Simulation summary

We ran RPBE//r2SCAN+rVV10 on the etch step CCl4(g) → CCl2 (near the surface, with no covalent bond to it) + Cl (on 1 Ge) + Cl (on 1 Si) (CCl4 breaking its C-Cl bond) on bare Si0.5Ge0.5(100), with buckled dimers (p(2×2)) (computational cell spanning 1.22 nm² in the surface plane) (remark: not checked against measurements; one random arrangement of the alloy) and found that its adsorption energy before reaction (negative if bound) is 0.27 eV and its reaction energy (from the separated reactants to the product) is -1.09 eV.
When the etch step (*Si)2(*SiH)SiH + NF2(g) → (*Si)2(*SiH)Si• + NHF2(g) (NF2• taking H) on Si(100)-(2×1), with one H on each dimer atom (1.18 nm² cell) is calculated with HSE06-D3(BJ)//r2SCAN+rVV10 (remark: not checked against measurements), the adsorption energy before reaction (negative if bound) is -0.10 eV, the reaction energy (from the separated reactants to the separated products) is 0.14 eV, the reaction energy (from the separated reactants to the adsorbed products, before desorption) is -0.06 eV and the desorption energy of the gaseous product is 0.20 eV.
We ran r2SCAN+rVV10 on the etch step (*O)Si(CH3)3 + HCl(g) → (*O)SiCl(CH3)2 + CH4(g) (HCl replacing CH3) on methyl-capped low-cristobalite SiO₂(101) with 2.4 trimethylsiloxyl groups and 2.4 OH per nm² (simulation cell with a 1.63 nm² cross-section parallel to the surface) (remark: not checked against measurements) and found that its adsorption energy before reaction (negative if bound) is -0.49 eV, its reaction energy (from the separated reactants to the separated products) is -1.28 eV, its reaction energy (from the separated reactants to the adsorbed products, before desorption) is -1.44 eV and its desorption energy of the gaseous product is 0.17 eV.
We ran RPBE//r2SCAN+rVV10 on the etch step (*N)2GeF2 + H2O(g) → (*N)GeF2(OH) + *NH (H2O breaking the Ge-N back bond; once the site has reacted with 1 HF; Ge in place of the reacting Si atom; the site also has a dative bond to *NH2) on β-Si₃N₄(0001) with a mixed termination of 6.0 NH₂ nm⁻² and 6.0 NH nm⁻² (computational cell spanning 1.50 nm² in the surface plane) (remark: not checked against measurements) and found that its adsorption energy before reaction (negative if bound) is -0.25 eV and its reaction energy (from the separated reactants to the product) is 0.22 eV.
When the etch step (*Ge)SiH2F + H2O(g) → *GeH + SiH2F(OH)(g) (H2O breaking the last Si-Ge back bond) on Ge(111), with one H on each top Ge atom (1.25 nm² cell) is calculated with HSE06-D3(BJ)//r2SCAN+rVV10 with a ωB97M-V cluster correction (remark: not checked against measurements), the adsorption energy before reaction (negative if bound) is -0.30 eV, the reaction energy (from the separated reactants to the separated products) is -0.72 eV, the reaction energy (from the separated reactants to the adsorbed products, before desorption) is -0.97 eV and the desorption energy of the gaseous product is 0.25 eV.
When the reaction NH3(g) → NH2* + H* (dissociative adsorption; NH2 goes to the Si atom and H to the C atom) at two bonded surface atoms (bare Si and bare C) on 4H-SiC(112̄0), otherwise H-terminated (cell cross-section 1.07 nm² parallel to the surface) is calculated with r2SCAN+rVV10 (remark: not checked against measurements), the adsorption energy before reaction (negative if bound) is -1.55 eV and the reaction energy (from the separated reactants to the product) is -3.47 eV.
When the reaction O-H* + AlMe2(OiPr) → O-AlMe(OiPr)* + CH4 (first ligand exchange) on amorphous InGaZnO4 with 6.9 OH per nm² (1.16 nm² cell) is calculated with RPBE//r2SCAN+rVV10 (remark: not checked against measurements; includes a rearrangement of the surface; one patch of a glass that a learned potential made), the adsorption energy before reaction (negative if bound) is -1.24 eV.
We ran ωB97M-V//r2SCAN+rVV10 on the reaction O-H* + GaCl3 → O-GaCl2* + HCl (first ligand exchange) on hydroxylated wurtzite ZnO(0001) surface with a bridging OH density of 5.6 nm⁻² (cell cross-section 1.08 nm² parallel to the surface) (remark: not checked against measurements; the polar slab has an unscreened field) and found that its adsorption energy before reaction (negative if bound) is -3.05 eV, its reaction energy (from the separated reactants to the separated products) is -1.40 eV, its reaction energy (from the separated reactants to the adsorbed products, before desorption) is -1.88 eV and its desorption energy of the gaseous product is 0.48 eV.